Calculated properties

r2SCAN+rVV10 predicts that the (112̄0) surface plane of CoNiCuAl₂ in P3m1 (5.9 Å film) has a density of states within about 0.2 eV of the Fermi level of 0.701 states/eV per atom.

HSE gives the (010) surface of Nb3WMo2 in Cm (4.8 Å film) a density of states within about 0.2 eV of the Fermi level of 0.684 states/eV per atom.

vdW-DF2 gives the (001) surface plane of Mg₂PdSn₂ in I4₁/amd (9.8 Å film) (remark: doubtful) a density of states within about 0.2 eV of the Fermi level of 0.461 states/eV per atom.

HSE predicts that the (100) surface plane of TiNi₂Al₅ in I4/mmm (5.9 Å film) has a density of states within about 0.2 eV of the Fermi level of 0.279 states/eV per atom.

HSE12 predicts that the (100) surface plane of LaPdAuGe₂ in P4/nmm (4.4 Å film) has a density of states within about 0.2 eV of the Fermi level of 0.454 states/eV per atom.

GGA-PBEsol gives the (10-10) surface of Sc3RhGa3Si2 in P-62m (17.0 Å film) a density of states within about 0.2 eV of the Fermi level of 0.367 states/eV per atom.

N12 gives the (001) surface plane of Co₂Pt in I4₁/amd (16.4 Å film) a density of states within about 0.2 eV of the Fermi level of 1.303 states/eV per atom and a largest spin moment on one atom of 1.821 μB.

WC predicts that the (001) surface plane of Cu₂Ge in P4/nmm (11.9 Å film) (remark: doubtful) has a density of states within about 0.2 eV of the Fermi level of 0.374 states/eV per atom.

GGA-PBEsol gives Sc₅CoAg₄ in P4/mmm a density of states within about 0.2 eV of the Fermi level of 0.861 states/eV per atom, a spin polarisation near the Fermi level of -1.96 %, a shear modulus (Hill average) of 34.03 GPa, a Young's modulus (Hill average) of 91.35 GPa, an elastic constant C11 of 133.8 GPa and an elastic constant C12 of 67.15 GPa.

r²SCAN predicts that the (10-10) surface of In3SbTe2 in P-3m1 (14.9 Å film) has a density of states within about 0.2 eV of the Fermi level of 0.300 states/eV per atom.

BEEF-vdW gives the (110) surface of Ca2NiCuSn4 in Amm2 (7.8 Å film) a density of states within about 0.2 eV of the Fermi level of 0.644 states/eV per atom.

optPBE-vdW gives ZrPt₂Si₂ in P4/nmm a density of states within about 0.2 eV of the Fermi level of 0.445 states/eV per atom.

r²SCAN predicts that VCu₂ in P6/mmm has a density of states within about 0.2 eV of the Fermi level of 0.358 states/eV per atom and a mean Fermi velocity of 4.011 10⁵ m/s.

DFT-LDA predicts that the (100) surface plane of MgCu₂Zn₄ in I4/mmm (9.5 Å film) (remark: doubtful) has a density of states within about 0.2 eV of the Fermi level of 0.224 states/eV per atom.

GGA-PBEsol gives Pt₂Au₃ in R3̄m a density of states within about 0.2 eV of the Fermi level of 0.452 states/eV per atom.

HSE predicts that Ta4Ru in I4/m has a density of states within about 0.2 eV of the Fermi level of 0.500 states/eV per atom.

GGA-PBEsol predicts that the (100) surface plane of Hf₂Ga₅ in P4/mbm (9.3 Å film) has a density of states within about 0.2 eV of the Fermi level of 0.741 states/eV per atom.

r2SCAN+SOC gives Ti3Ru2Pt in P4/mmm a density of states within about 0.2 eV of the Fermi level of 0.841 states/eV per atom.

HSE03 predicts that the (010) surface of TiMoAl2 in Imm2 (6.3 Å film) (remark: doubtful: the average over energy may be far from the value at the Fermi level itself, and can even change the other way) has a density of states within about 0.2 eV of the Fermi level of 0.572 states/eV per atom.

SG4 gives the (112̄0) surface plane of Ir in R3̄m (10.8 Å film) a density of states within about 0.2 eV of the Fermi level of 1.202 states/eV per atom.

HSEsol predicts that a (100)-oriented slab of VTaC₂ (about 13 Å thick, with Nb for the outermost V) has a density of states within about 0.2 eV of the Fermi level of 0.270 states/eV per atom.

HSE gives a (0001)-oriented slab of Co₃Zn₂Ge₂ (about 13 Å thick (on the ordered crystal's own axes), with Hg for the outermost Zn) a density of states within about 0.2 eV of the Fermi level of 0.377 states/eV per atom.

r²SCAN gives the (001) surface plane of FeNi₂ in I4₁/amd (10.5 Å film) a density of states within about 0.2 eV of the Fermi level of 0.747 states/eV per atom and a largest spin moment on one atom of 3.278 μB.

r²SCAN predicts that Sc4C2SSe in P-6m2 has a density of states within about 0.2 eV of the Fermi level of 0.051 states/eV per atom.

SCAN+rVV10 predicts that the (100) surface plane of Y₂Pt₂In in P4/mbm (15.4 Å film) (remark: doubtful) has a density of states within about 0.2 eV of the Fermi level of 0.562 states/eV per atom.

GGA-PBEsol predicts that the (100) surface plane of CsK₂OsO₄ in I4̄m2 (6.4 Å film) has a density of states within about 0.2 eV of the Fermi level of 0.639 states/eV per atom, a spin polarisation near the Fermi level of 98.86 % and a largest spin moment on one atom of 0.398 μB.

GGA-PBEsol gives the (100) surface of Hf2AgZn2 in P4/mbm (10.0 Å film) a density of states within about 0.2 eV of the Fermi level of 0.850 states/eV per atom.

HSEsol predicts that the (112̄0) surface plane of LaCrAs₂ in R3̄m (6.0 Å film) has a density of states within about 0.2 eV of the Fermi level of 0.252 states/eV per atom, a spin polarisation near the Fermi level of 39.81 % and a largest spin moment on one atom of 3.634 μB.

GGA-PBEsol predicts that the (100) surface plane of Mg₄LaIr₂ in P4₂/mnm (4.2 Å film) has a density of states within about 0.2 eV of the Fermi level of 0.604 states/eV per atom.

OFR2 gives Ta₂Mo₃ in R3̄m a density of states within about 0.2 eV of the Fermi level of 0.475 states/eV per atom.

r²SCAN gives the (110) surface plane of V₃W₅ in P4/mmm (4.4 Å film) a density of states within about 0.2 eV of the Fermi level of 1.349 states/eV per atom.

HSE gives the (100) surface plane of SrRh₂Ga₂ in P4/nmm (8.7 Å film) (remark: doubtful) a density of states within about 0.2 eV of the Fermi level of 0.293 states/eV per atom.